Computed values

## gas-phase ligand exchange between GeCl(CH3)3 and Al(CH3)3 to form Ge(CH3)4 and Al(CH3)2Cl
ωB97X-D3(BJ) results
ΔS‡(298 K, 1 bar) relative to separated reactants on the singlet surface: -185.6 J/(mol K)
ZPE correction to the singlet barrier height measured from the isolated reactants: 8.7 kJ mol⁻¹

## the gas-phase oxidative addition Ir(acac)(cod) + SiH2Cl2 → IrH(SiHCl2)(acac)(cod), acac: acetylacetonate, cod: 1,5-cyclooctadiene
ωB97X-D3(BJ) results
ΔS‡(298 K, 1 bar) relative to separated reactants on the singlet surface: -184.4 J/(mol K)
ZPE correction to the singlet barrier height measured from the isolated reactants: 3.8 kJ mol⁻¹

## reaction of Nb(NH2)F4 with NH3 to form Nb(NH2)2F3 and HF in the gas phase
ωB97X-D3(BJ) results
ΔS‡(298 K, 1 bar) relative to separated reactants on the singlet surface: -143.0 J/(mol K)
ZPE correction to the singlet barrier height measured from the isolated reactants: 3.1 kJ mol⁻¹

## gas-phase reaction MoCp2 + Si(OH)(NH2)3 → MoH(OSi(NH2)3)Cp2, second reactant: a molecular model of a silanol on nitride; surface modeled: silicon nitride
ωB97X-D3(BJ) results
entropy of activation along the spin-triplet route from free reactants at 298 K (1 bar standard state): -199.7 J/(mol K)
ZPE term in the triplet-channel enthalpy barrier referenced to infinitely separated reactants: -0.9 kJ mol⁻¹

## homogeneous gas-phase abstraction Al(CH3CH(CH3)O)(CH3)2 + CF3 ⟶ Al(CH3CH(CH2)O)(CH3)2 + CHF3
ωB97X-D3(BJ) results
activation entropy at 298 K and 1 bar relative to the separated reactants on the doublet surface: -181.6 J/(mol K)
change in zero-point energy on going from the free reactants to the doublet transition state: -11.6 kJ mol⁻¹

## reaction of Ga(C2H5)(NH2)2 with NH3 to form Ga(NH2)3 and C2H6 in the gas phase
ωB97X-D3(BJ) results
ΔS‡(298 K, 1 bar) relative to separated reactants on the singlet surface: -155.6 J/(mol K)
ZPE correction to the singlet barrier height measured from the isolated reactants: -3.9 kJ mol⁻¹

## gas-phase ligand exchange between BHCl2 and SiH4 to form BH2Cl and SiH3Cl
ωB97X-D3(BJ) results
ΔS‡(298 K, 1 bar) relative to separated reactants on the singlet surface: -142.5 J/(mol K)
ZPE correction to the singlet barrier height measured from the isolated reactants: 12.5 kJ mol⁻¹

## the gas-phase protolysis Mo(CH2CHCH2)Cp(CO)2 + HN(CH3)2 → Mo(N(CH3)2)Cp(CO)2 + CH3CHCH2
ωB97X-D3(BJ) results
ΔS‡(298 K, 1 bar) relative to separated reactants on the singlet surface: -181.3 J/(mol K)
ZPE correction to the singlet barrier height measured from the isolated reactants: -9.6 kJ mol⁻¹

## the gas-phase protolysis Ti(CH3)2Cp2 + N2H4 → Ti(NH2NH)(CH3)Cp2 + CH4
ωB97X-D3(BJ) results
ΔS‡(298 K, 1 bar) relative to separated reactants on the singlet surface: -176.5 J/(mol K)
ZPE correction to the singlet barrier height measured from the isolated reactants: -3.8 kJ mol⁻¹

## gas-phase ligand exchange between SnHCl3 and SiH4 to form SnH2Cl2 and SiH3Cl
ωB97X-D3(BJ) results
ΔS‡(298 K, 1 bar) relative to separated reactants on the singlet surface: -135.3 J/(mol K)
ZPE correction to the singlet barrier height measured from the isolated reactants: 5.5 kJ mol⁻¹

## the gas-phase ligand exchange Co(CH2CHCH2)(CO)3 + SiH2I2 → CoI(CO)3 + SiH2ICH2CHCH2
ωB97X-D3(BJ) results
ΔS‡(298 K, 1 bar) relative to separated reactants on the singlet surface: -184.0 J/(mol K)
ZPE correction to the singlet barrier height measured from the isolated reactants: 2.4 kJ mol⁻¹

## gas-phase insertion TiCpCl3 + SiF2 → Ti(SiClF2)CpCl2
ωB97X-D3(BJ) results
ΔS‡(298 K, 1 bar) relative to separated reactants on the singlet surface: -185.0 J/(mol K)
ZPE correction to the singlet barrier height measured from the isolated reactants: 3.6 kJ mol⁻¹

## gas-phase ligand exchange NbH3Cp2 + AlCl3 → NbH2Cp2Cl + AlHCl2
ωB97X-D3(BJ) results
ΔS‡(298 K, 1 bar) relative to separated reactants on the singlet surface: -172.7 J/(mol K)
ZPE correction to the singlet barrier height measured from the isolated reactants: 2.7 kJ mol⁻¹

## the gas-phase ligand exchange SiHCl3 + SiH4 → SiH2Cl2 + SiH3Cl
ωB97X-D3(BJ) results
ΔS‡(298 K, 1 bar) relative to separated reactants on the singlet surface: -130.0 J/(mol K)
ZPE correction to the singlet barrier height measured from the isolated reactants: 6.3 kJ mol⁻¹

## gas-phase ligand exchange between RhCl3 and SiH2I2 to form RhCl2I and SiH2ClI
ωB97X-D3(BJ) results
remark: a ground state's spin is unsure
entropy of activation along the spin-triplet route from free reactants at 298 K (1 bar standard state): -173.4 J/(mol K)
ZPE term in the triplet-channel enthalpy barrier referenced to infinitely separated reactants: 3.4 kJ mol⁻¹

## gas-phase reaction AlH2(iPr-amd) → AlH2(CH3) + CH3CH(CH3)NCNCH(CH3)CH3, iPr-amd: N,N'-diisopropylacetamidinate
PBE0-D3(BJ) results
remark: the same calculation in ωB97M-V missed its lab check on main-group barriers; the saddle lies below the separated products; a bond opens before this saddle, over an unknown barrier
one-step entropy of activation (298 K, 1 bar): 10 J/(mol K)

## gas-phase insertion Ni(tmeda)Cl2 + SiF2 → Ni(SiClF2)(tmeda)Cl, tmeda: tetramethylethylenediamine
ωB97X-D3(BJ) results
remark: spin-contaminated
ΔS‡(298 K, 1 bar) relative to separated reactants on the singlet surface: -189.4 J/(mol K)
ZPE correction to the singlet barrier height measured from the isolated reactants: 4.5 kJ mol⁻¹

## the gas-phase protolysis Cu(iPr-amd) + HN(CH3)2 → Cu(N(CH3)2) + HiPr-amd, HiPr-amd: N,N'-diisopropylacetamidine, iPr-amd: N,N'-diisopropylacetamidinate
ωB97X-D3(BJ) results
ΔS‡(298 K, 1 bar) relative to separated reactants on the singlet surface: -187.8 J/(mol K)
ZPE correction to the singlet barrier height measured from the isolated reactants: -5.2 kJ mol⁻¹

## gas-phase ligand exchange between TaHCl4 and SiH4 to form TaH2Cl3 and SiH3Cl
ωB97X-D3(BJ) results
ΔS‡(298 K, 1 bar) relative to separated reactants on the singlet surface: -146.4 J/(mol K)
ZPE correction to the singlet barrier height measured from the isolated reactants: 7.7 kJ mol⁻¹

## reaction of Mo(OH)3F3 with H2O to form Mo(OH)4F2 and HF in the gas phase
ωB97X-D3(BJ) results
ΔS‡(298 K, 1 bar) relative to separated reactants on the singlet surface: -162.7 J/(mol K)
ZPE correction to the singlet barrier height measured from the isolated reactants: 10.2 kJ mol⁻¹

## gas-phase ligand exchange Ir(hfac)(CO)2 + SiH2Cl2 → IrCl(CO)2 + SiH2ClOC(CF3)(CHC(CF3)(O)), hfac: hexafluoroacetylacetonate
ωB97X-D3(BJ) results
ΔS‡(298 K, 1 bar) relative to separated reactants on the singlet surface: -182.1 J/(mol K)
ZPE correction to the singlet barrier height measured from the isolated reactants: 2.3 kJ mol⁻¹

## the gas-phase ligand exchange W(CH3)6 + SiH3N(CH3)2 → W(N(CH3)2)(CH3)5 + SiH3CH3
ωB97X-D3(BJ) results
ΔS‡(298 K, 1 bar) relative to separated reactants on the singlet surface: -250.0 J/(mol K)
ZPE correction to the singlet barrier height measured from the isolated reactants: 25.6 kJ mol⁻¹

## gas-phase reaction between VOCl3 and CH3 yielding VOCl2 and CH3Cl by abstraction
ωB97X-D3(BJ) results
activation entropy at 298 K and 1 bar relative to the separated reactants on the doublet surface: -112.4 J/(mol K)
change in zero-point energy on going from the free reactants to the doublet transition state: 7.2 kJ mol⁻¹

## the gas-phase protolysis Al(C2H5)3 + CH3SH → Al(C2H5)2(CH3S) + C2H6
ωB97X-D3(BJ) results
ΔS‡(298 K, 1 bar) relative to separated reactants on the singlet surface: -176.2 J/(mol K)
ZPE correction to the singlet barrier height measured from the isolated reactants: 2.5 kJ mol⁻¹

## the gas-phase protolysis Pt(MeCp)(CH3)3 + CH3C(O)OH → Pt(CH3C(O)O)(MeCp)(CH3)2 + CH4
ωB97X-D3(BJ) results
ΔS‡(298 K, 1 bar) relative to separated reactants on the singlet surface: -184.8 J/(mol K)
ZPE correction to the singlet barrier height measured from the isolated reactants: -9.3 kJ mol⁻¹

## the gas-phase reaction MoCp2 + B(OH)(OSiH3)2 → MoH(OB(OSiH3)2)Cp2, second reactant: a molecular model of boron's hydroxyl; surface modeled: silica
ωB97X-D3(BJ) results
ΔS‡(298 K, 1 bar) relative to separated reactants on the singlet surface: -202.6 J/(mol K)
ZPE correction to the singlet barrier height measured from the isolated reactants: -2.4 kJ mol⁻¹

## the gas-phase protolysis TaH3Cp2 + HCOOH → TaH2(HCOO)Cp2 + H2
ωB97X-D3(BJ) results
ΔS‡(298 K, 1 bar) relative to separated reactants on the singlet surface: -165.2 J/(mol K)
ZPE correction to the singlet barrier height measured from the isolated reactants: -3.0 kJ mol⁻¹

## the gas-phase ligand exchange TaHBr4 + SiH4 → TaH2Br3 + SiH3Br
ωB97X-D3(BJ) results
ΔS‡(298 K, 1 bar) relative to separated reactants on the singlet surface: -148.5 J/(mol K)
ZPE correction to the singlet barrier height measured from the isolated reactants: 7.1 kJ mol⁻¹

## gas-phase oxygen transfer WCp2 + N2O → WOCp2 + N2
ωB97X-D3(BJ) results
remark: spin-contaminated
ΔS‡(298 K, 1 bar) relative to separated reactants on the singlet surface: -149.8 J/(mol K)
ZPE correction to the singlet barrier height measured from the isolated reactants: 1.4 kJ mol⁻¹